Computed values

Task: estimate the transition-state theory on r²SCAN+rVV10 result for tetrakis(ethylmethylamido)hafnium adsorbed on a full inhibitor layer of 3-hexyne (bound by hexyne → C6H9* + ½ H2; 2.7 per nm²), less one molecule per cell, on clean (111) surface of copper (1.48 nm² supercell) (remark: not checked against measurements; with estimated vibrations).
Answer: Arrhenius E_des for intact molecular desorption at 250 °C 0.97 eV, log10 of the pre-exponential factor for molecular desorption in s⁻¹ at 250 °C 20.4, log10 of the molecular desorption rate constant in s⁻¹ at 150 °C 8.9, log10 of the molecular desorption rate constant in s⁻¹ at 250 °C 11.1 and log10 of the molecular desorption rate constant in s⁻¹ at 350 °C 12.6

Task: estimate the r²SCAN + Boltzmann transport with a constant relaxation time result for NaAuSn (space group Pnma) (r²SCAN geometry, b < a < c setting) (remark: this method missed its lab check on Hall coefficients for a constant mean free path).
Answer: low-field Hall coefficient R_0 for H ∥ a at T = 295 K 0.964 ×10⁻¹⁰ m³/C, ordinary low-field Hall coefficient R_H for B ∥ b at 295 K (negative for electrons) -1.52 ×10⁻¹⁰ m³/C, initial slope dρ_H/dB of the ordinary Hall resistivity at 295 K for B ∥ c (negative if electron-like) -4.34 ×10⁻¹⁰ m³/C and direction-averaged initial slope dρ_H/dB of the ordinary Hall resistivity at 295 K (negative if electron-like) -1.63 ×10⁻¹⁰ m³/C

Q: What does DD-RSH-CAM give for interstitial As in HfZrO4 (space group P21) (an ordered alloy) (remark: a lower state may be missing; an unsure finite-size correction; this method missed its lab check)?
A: The charge-state transition level (+5/+3) referenced to the VBM is 3.00 eV and the charge-state transition level (+5/+3) under the CBM is 3.74 eV.

Task: estimate the r2SCAN meta-GGA result for an O atom (bonded to 2 In and 2 Zn; 3.68 Å from the defect) at interstitial H (charge -1; as a hydroxyl; nearest metals Zn at 2.3 Å, Ga at 2.5 Å, Zn at 2.6 Å, In at 2.8 Å and Zn at 2.9 Å) in amorphous multicomponent oxide with In, Ga and Zn cations in a mole ratio of 4:2:3 (remark: not checked against measurements; a learned potential made the glass; it may ionize in a larger cell; metals trap two of the electrons, and in HSE06 such forms are almost never as stable as charge +1; includes a lasting rearrangement of the glass; without the cell's charged background, about 0.2 eV higher per unit of positive charge; with the core hole its sign may differ).
Answer: O 1s XPS binding energy shift (initial-state approximation) referenced to the mean of all O sites in the defect-free film -0.25 eV and initial-state O 1s core-level binding energy shift relative to the same atom in the defect-free structure -0.19 eV